Simulation summary

We ran CCSD(T)//PBE0-D3(BJ) on the gas-phase reaction WO2Br2 → WO2Br + Br and found that its BDE_298 is 380.3 kJ mol⁻¹.

We ran r2SCAN-D4//PBE0-D3(BJ) on the gas-phase reaction BiH2(iPr) → BiH2 + iPr (remark: not checked against measurements) and found that its BDE_298 is 156.7 kJ mol⁻¹.

We ran ωB97M-V//PBE0-D3(BJ) on the gas-phase reaction AlH2Et → AlHEt + H (remark: not checked against measurements) and found that its BDE_298 is 360.0 kJ mol⁻¹, its ΔG (298 K, 1 bar) is 326 kJ mol⁻¹, its ΔG (500 K, 1 bar) is 302 kJ mol⁻¹ and its ΔG (700 K, 1 bar) is 278 kJ mol⁻¹.

When the gas-phase reaction PdBr2 → PdBr + Br is calculated with ωB97M(2)//PBE0-D3(BJ) (remark: not checked against measurements; a ground state's spin is unsure), the BDE_298 is 183.7 kJ mol⁻¹.

We ran ωB97M(2)//PBE0-D3(BJ) on the gas-phase reaction HfI(NMe2)3 → HfI(NMe2)2 + NMe2 (remark: not checked against measurements) and found that its BDE_298 is 418.4 kJ mol⁻¹.

When the gas-phase reaction Y(tBu)Cl2 → YCl2 + tBu is calculated with ωB97M(2)//PBE0-D3(BJ) (remark: not checked against measurements), the BDE_298 is 241.6 kJ mol⁻¹.

When the gas-phase reaction Hf(OMe)4(NMe3) → Hf(OMe)4 + NMe3 is calculated with ωB97M-V//PBE0-D3(BJ) (remark: not checked against measurements), the BDE_298 is 78.2 kJ mol⁻¹, the ΔG (298 K, 1 bar) is 28 kJ mol⁻¹, the ΔG (500 K, 1 bar) is -6 kJ mol⁻¹ and the ΔG (700 K, 1 bar) is -39 kJ mol⁻¹.

We ran ωB97M-V//PBE0-D3(BJ) on the gas-phase reaction Y(OiPr)3 → Y(OiPr)2 + OiPr (remark: not checked against measurements) and found that its BDE_298 is 468.2 kJ mol⁻¹, its ΔG (298 K, 1 bar) is 420 kJ mol⁻¹, its ΔG (500 K, 1 bar) is 384 kJ mol⁻¹ and its ΔG (700 K, 1 bar) is 348 kJ mol⁻¹.

When the gas-phase reaction TeBr → Te + Br is calculated with ωB97M(2)//PBE0-D3(BJ) (remark: spin-orbit coupling is treated only roughly), the BDE_298 is 218.8 kJ mol⁻¹.

When the gas-phase reaction Ru(triaz)3 → Ru(triaz)2 + triaz (triaz: 1,3-diisopropyltriazenido) is calculated with ωB97M-V//PBE0-D3(BJ) (remark: not checked against measurements), the BDE_298 is 309.6 kJ mol⁻¹, the ΔG (298 K, 1 bar) is 233 kJ mol⁻¹, the ΔG (500 K, 1 bar) is 181 kJ mol⁻¹ and the ΔG (700 K, 1 bar) is 129 kJ mol⁻¹.

We ran ωB97M-V//PBE0-D3(BJ) on the gas-phase reaction GeMe3(nPr) → GeMe3 + nPr and found that its BDE_298 is 322.4 kJ mol⁻¹, its ΔG (298 K, 1 bar) is 266 kJ mol⁻¹, its ΔG (500 K, 1 bar) is 226 kJ mol⁻¹ and its ΔG (700 K, 1 bar) is 186 kJ mol⁻¹.

When the gas-phase reaction In(dmap)3 → In(dmap)2 + dmap (dmap: 1-dimethylamino-2-propoxo) is calculated with ωB97M-V//PBE0-D3(BJ) (remark: not checked against measurements), the BDE_298 is 355.1 kJ mol⁻¹, the ΔG (298 K, 1 bar) is 287 kJ mol⁻¹, the ΔG (500 K, 1 bar) is 239 kJ mol⁻¹ and the ΔG (700 K, 1 bar) is 191 kJ mol⁻¹.

When the gas-phase reaction Sn(guan)2 → Sn(guan) + guan (guan: N,N'-diisopropyl-2-dimethylamidoguanidinato) is calculated with PBE0-D3(BJ) (remark: not checked against measurements), the BDE_298 is 283.8 kJ mol⁻¹ and the reaction entropy ΔSr (298 K, 1 bar) is 239 J/(mol K).

We ran CCSD(T)//PBE0-D3(BJ) on the gas-phase reaction Ga(CF3)3 → Ga(CF3)2 + CF3 (remark: not checked against measurements) and found that its BDE_298 is 292.5 kJ mol⁻¹.

When the gas-phase reaction Zr(MeCp)2Me(OMe) → Zr(MeCp)Me(OMe) + MeCp is calculated with ωB97M(2)//PBE0-D3(BJ) (remark: not checked against measurements), the BDE_298 is 399.3 kJ mol⁻¹.

When the gas-phase reaction TeH(iBu) → TeH + iBu is calculated with ωB97M-V//PBE0-D3(BJ) (remark: spin-orbit coupling is treated only roughly), the BDE_298 is 212.5 kJ mol⁻¹, the ΔG (298 K, 1 bar) is 165 kJ mol⁻¹, the ΔG (500 K, 1 bar) is 133 kJ mol⁻¹ and the ΔG (700 K, 1 bar) is 100 kJ mol⁻¹.

We ran ωB97M(2)//PBE0-D3(BJ) on the gas-phase reaction GeHEt3 → GeHEt2 + Et and found that its BDE_298 is 323.9 kJ mol⁻¹.

When the gas-phase reaction SnCl2(NHMe2) → SnCl2 + HNMe2 is calculated with ωB97M(2)//PBE0-D3(BJ) (remark: not checked against measurements), the BDE_298 is 114.5 kJ mol⁻¹.

We ran ωB97M-V//PBE0-D3(BJ) on the gas-phase reaction SnCl2 → SnCl + Cl (remark: spin-orbit coupling is treated only roughly) and found that its BDE_298 is 379.1 kJ mol⁻¹, its ΔG (298 K, 1 bar) is 345 kJ mol⁻¹, its ΔG (500 K, 1 bar) is 322 kJ mol⁻¹ and its ΔG (700 K, 1 bar) is 298 kJ mol⁻¹.

We ran r2SCAN-D4//PBE0-D3(BJ) on the gas-phase reaction SnCl3(OtBu) → SnCl2(OtBu) + Cl and found that its BDE_298 is 343.2 kJ mol⁻¹.

We ran ωB97M(2)//PBE0-D3(BJ) on the gas-phase reaction WCl5(OiPr) → WCl4(OiPr) + Cl and found that its BDE_298 is 225.3 kJ mol⁻¹.

We ran PBE0-D3(BJ) on the gas-phase reaction Ti(NMe2)4(CO) → Ti(NMe2)4 + CO (remark: not checked against measurements; a ligand is only loosely held) and found that its BDE_298 is 10.8 kJ mol⁻¹ and its reaction entropy ΔSr (298 K, 1 bar) is 127 J/(mol K).

When the gas-phase reaction GaCl2(NMe2) → GaCl2 + NMe2 is calculated with ωB97M(2)//PBE0-D3(BJ) (remark: not checked against measurements), the BDE_298 is 320.4 kJ mol⁻¹.

We ran PBE0-D3(BJ) on the gas-phase reaction La(OH)3 → La(OH)2 + OH (remark: not checked against measurements) and found that its BDE_298 is 488.2 kJ mol⁻¹ and its reaction entropy ΔSr (298 K, 1 bar) is 141 J/(mol K).